Calculated properties

AlN (F-43m), cleavage on the (111) plane, cut between atomic planes 1.89 Å apart, with Al outermost on one side and N on the other / DFT-r2SCAN / decohesion energy without relaxation at a separation of 0.15 Å beyond the equilibrium interplanar spacing: 0.274 J m-2 / decohesion energy without relaxation at a separation of 0.3 Å beyond the equilibrium interplanar spacing: 0.897 J m-2 / decohesion energy without relaxation at a separation of 0.45 Å beyond the equilibrium interplanar spacing: 1.679 J m-2 / decohesion energy without relaxation at a separation of 0.6 Å beyond the equilibrium interplanar spacing: 2.512 J m-2 / decohesion energy without relaxation at a separation of 0.8 Å beyond the equilibrium interplanar spacing: 3.608 J m-2 / decohesion energy without relaxation at a separation of 1.05 Å beyond the equilibrium interplanar spacing: 4.859 J m-2
cubic Rh (rhodium) (Fm-3m, #225), cleavage along a (111) plane doped with Ir at Rh sites, 1 Ir per 4 primitive in-plane unit cells (planar density 4.0 × 10¹⁴ cm⁻²), electrically neutral cell, fracture plane between layers initially 2.19 Å apart / DFT-r2SCAN / decohesion energy without relaxation at a separation of 0.25 Å beyond the equilibrium interplanar spacing: 0.476 J m-2 / decohesion energy without relaxation at a separation of 0.45 Å beyond the equilibrium interplanar spacing: 1.163 J m-2 / decohesion energy without relaxation at a separation of 0.65 Å beyond the equilibrium interplanar spacing: 1.864 J m-2 / decohesion energy without relaxation at a separation of 0.9 Å beyond the equilibrium interplanar spacing: 2.627 J m-2 / decohesion energy without relaxation at a separation of 1.4 Å beyond the equilibrium interplanar spacing: 3.669 J m-2 / decohesion energy without relaxation at a separation of 2.2 Å beyond the equilibrium interplanar spacing: 4.389 J m-2
cubic Ir (iridium) (Fm-3m, #225), cleavage along a (111) plane doped with Ru at Ir sites, 1 Ru per 4 primitive in-plane unit cells (planar density 3.91 × 10¹⁴ cm⁻²), electrically neutral cell, fracture plane between layers initially 2.22 Å apart / DFT-r2SCAN (remark: may be of another magnetic state) / energy per unit area to pull the two halves far apart without relaxation: 5.320 J m-2
hexagonal CrSi₂ (chromium disilicide) (P6₂22, #180), (0001) cleavage, C40, Cr–Si/Cr–Si cleavage, interplanar distance 2.10 Å at the cut / DFT-r2SCAN / decohesion energy without relaxation at a separation of 1.4 Å beyond the equilibrium interplanar spacing: 3.361 J m-2 / decohesion energy without relaxation at a separation of 1.9 Å beyond the equilibrium interplanar spacing: 3.528 J m-2 / decohesion energy without relaxation at a separation of 2.6 Å beyond the equilibrium interplanar spacing: 3.664 J m-2 / decohesion energy without relaxation at a separation of 3.6 Å beyond the equilibrium interplanar spacing: 3.755 J m-2 / energy per unit area to pull the two halves far apart without relaxation: 3.792 J m-2
tetragonal MoSi₂ (molybdenum disilicide) (I4/mmm, #139), cleavage along a (001) plane doped with Cr at Mo sites, C11b, Cr areal density 2.44 atoms/nm², i.e. 1 per 4 primitive cells of the cleavage plane, no net charge, cleavage between layers separated by 1.33 Å, symmetric Si termination / DFT-r2SCAN / decohesion energy without relaxation at a separation of 0.25 Å beyond the equilibrium interplanar spacing: 0.396 J m-2 / decohesion energy without relaxation at a separation of 0.45 Å beyond the equilibrium interplanar spacing: 1.022 J m-2 / decohesion energy without relaxation at a separation of 0.58 Å beyond the equilibrium interplanar spacing: 1.472 J m-2 / decohesion energy without relaxation at a separation of 0.65 Å beyond the equilibrium interplanar spacing: 1.715 J m-2 / decohesion energy without relaxation at a separation of 0.9 Å beyond the equilibrium interplanar spacing: 2.545 J m-2 / decohesion energy without relaxation at a separation of 1.4 Å beyond the equilibrium interplanar spacing: 3.811 J m-2
cubic Mo (molybdenum) (Im-3m, #229), (100) cleavage through a layer of interstitial F, 1 F per 4 primitive in-plane unit cells (planar density 2.52 × 10¹⁴ cm⁻²), electrically neutral cell, fracture plane between layers initially 1.58 Å apart / DFT-r2SCAN (remark: r2SCAN probably overstates the clean faces' magnetism) / decohesion energy without relaxation at a separation of 0.25 Å beyond the equilibrium interplanar spacing: 0.311 J m-2 / decohesion energy without relaxation at a separation of 0.45 Å beyond the equilibrium interplanar spacing: 0.831 J m-2 / decohesion energy without relaxation at a separation of 0.65 Å beyond the equilibrium interplanar spacing: 1.435 J m-2 / decohesion energy without relaxation at a separation of 0.9 Å beyond the equilibrium interplanar spacing: 2.181 J m-2 / decohesion energy without relaxation at a separation of 1.4 Å beyond the equilibrium interplanar spacing: 3.406 J m-2 / decohesion energy without relaxation at a separation of 2.2 Å beyond the equilibrium interplanar spacing: 4.517 J m-2
cubic SrTiO₃ (strontium titanate) (Pm-3m, #221), (111) cleavage, cubic perovskite, a cut that splits one atomic plane's atoms between the two sides, O outermost on one side and Sr and O on the other / DFT-r2SCAN (remark: in r2SCAN the structure is unstable, or nearly so, even before it's strained; this cut was chosen for its relaxed work, and a flat one may break fewer bonds) / decohesion energy without relaxation at a separation of 0.15 Å beyond the equilibrium interplanar spacing: 0.150 J m-2 / decohesion energy without relaxation at a separation of 0.3 Å beyond the equilibrium interplanar spacing: 0.519 J m-2 / decohesion energy without relaxation at a separation of 0.45 Å beyond the equilibrium interplanar spacing: 1.002 J m-2 / decohesion energy without relaxation at a separation of 0.6 Å beyond the equilibrium interplanar spacing: 1.529 J m-2 / decohesion energy without relaxation at a separation of 0.8 Å beyond the equilibrium interplanar spacing: 2.216 J m-2 / decohesion energy without relaxation at a separation of 1.05 Å beyond the equilibrium interplanar spacing: 2.983 J m-2
SiO2 (P3121), cleavage on the (10-10) plane, α-quartz structure, cut between atomic planes 0.61 Å apart, with Si outermost on one side and O on the other / DFT-r2SCAN / decohesion energy without relaxation at a separation of 1.05 Å beyond the equilibrium interplanar spacing: 4.718 J m-2 / decohesion energy without relaxation at a separation of 1.4 Å beyond the equilibrium interplanar spacing: 5.769 J m-2 / decohesion energy without relaxation at a separation of 1.9 Å beyond the equilibrium interplanar spacing: 6.396 J m-2 / decohesion energy without relaxation at a separation of 2.6 Å beyond the equilibrium interplanar spacing: 6.382 J m-2 / decohesion energy without relaxation at a separation of 3.6 Å beyond the equilibrium interplanar spacing: 6.415 J m-2
Cu (Fm-3m), cleavage through a sheet of Zr on Cu sites in the (100) plane, 3.92 Zr per nm² or 1 per 4 primitive cells of the plane, neutral cell, cut between atomic planes 1.79 Å apart / DFT-r2SCAN / decohesion energy without relaxation at a separation of 0.25 Å beyond the equilibrium interplanar spacing: 0.238 J m-2 / decohesion energy without relaxation at a separation of 0.45 Å beyond the equilibrium interplanar spacing: 0.631 J m-2 / decohesion energy without relaxation at a separation of 0.61 Å beyond the equilibrium interplanar spacing: 0.988 J m-2 / decohesion energy without relaxation at a separation of 0.65 Å beyond the equilibrium interplanar spacing: 1.078 J m-2 / decohesion energy without relaxation at a separation of 0.9 Å beyond the equilibrium interplanar spacing: 1.623 J m-2 / decohesion energy without relaxation at a separation of 1.4 Å beyond the equilibrium interplanar spacing: 2.469 J m-2
hexagonal Os (osmium) (P6₃/mmc, #194), (10-10) cleavage, cleaved between atomic layers spaced 1.58 Å apart / DFT-r2SCAN (remark: r2SCAN probably overstates the clean faces' magnetism) / decohesion energy without relaxation at a separation of 0.15 Å beyond the equilibrium interplanar spacing: 0.250 J m-2 / decohesion energy without relaxation at a separation of 0.3 Å beyond the equilibrium interplanar spacing: 0.846 J m-2 / decohesion energy without relaxation at a separation of 0.45 Å beyond the equilibrium interplanar spacing: 1.616 J m-2 / decohesion energy without relaxation at a separation of 0.56 Å beyond the equilibrium interplanar spacing: 2.222 J m-2 / decohesion energy without relaxation at a separation of 0.6 Å beyond the equilibrium interplanar spacing: 2.443 J m-2 / decohesion energy without relaxation at a separation of 0.8 Å beyond the equilibrium interplanar spacing: 3.512 J m-2
cubic TiN (titanium nitride) (Fm-3m, #225), cleavage along a (100) plane doped with Pt at Ti sites, Pt at 2.79 atoms per nm² = 1 per 4 primitive cells of the plane, no net charge, fracture between atomic planes spaced 2.12 Å, Ti+N-terminated on both sides / DFT-r2SCAN / decohesion energy without relaxation at a separation of 2.2 Å beyond the equilibrium interplanar spacing: 2.628 J m-2 / energy per unit area to pull the two halves far apart without relaxation: 2.966 J m-2
tetragonal TiAl (titanium aluminide) (P4/mmm, #123), (110) cleavage, L10-ordered, one face Al-terminated and the other Ti-terminated, cut across a 1.41 Å interplanar gap / DFT-r2SCAN (remark: r2SCAN probably overstates the clean faces' magnetism) / decohesion energy without relaxation at a separation of 1.05 Å beyond the equilibrium interplanar spacing: 1.914 J m-2 / decohesion energy without relaxation at a separation of 1.4 Å beyond the equilibrium interplanar spacing: 2.614 J m-2 / decohesion energy without relaxation at a separation of 1.9 Å beyond the equilibrium interplanar spacing: 3.343 J m-2 / decohesion energy without relaxation at a separation of 2.6 Å beyond the equilibrium interplanar spacing: 3.882 J m-2 / decohesion energy without relaxation at a separation of 3.6 Å beyond the equilibrium interplanar spacing: 4.138 J m-2 / energy per unit area to pull the two halves far apart without relaxation: 4.222 J m-2
trigonal Pd₂Al₃ (P-3m1, #164), (10-10) cleavage, D5₁₃ (Ni2Al3-type) structure, cleaved between planes 1.22 Å apart, Al-terminated on one side and mixed Pd/Al-terminated on the other / DFT-r2SCAN / decohesion energy without relaxation at a separation of 1.4 Å beyond the equilibrium interplanar spacing: 2.260 J m-2 / decohesion energy without relaxation at a separation of 1.9 Å beyond the equilibrium interplanar spacing: 2.767 J m-2 / decohesion energy without relaxation at a separation of 2.6 Å beyond the equilibrium interplanar spacing: 3.112 J m-2 / decohesion energy without relaxation at a separation of 3.6 Å beyond the equilibrium interplanar spacing: 3.322 J m-2 / energy per unit area to pull the two halves far apart without relaxation: 3.402 J m-2
cubic CoSi₂ (cobalt disilicide) (Fm-3m, #225), cleavage along a (111) plane doped with B at Si sites, CaF2-type structure, B areal density 2.05 nm⁻² or 1 per 4 in-plane primitive cells, neutral supercell, cut between layers spaced 1.53 Å, Si outermost on both faces / DFT-r2SCAN / energy per unit area to pull the two halves far apart without relaxation: 3.674 J m-2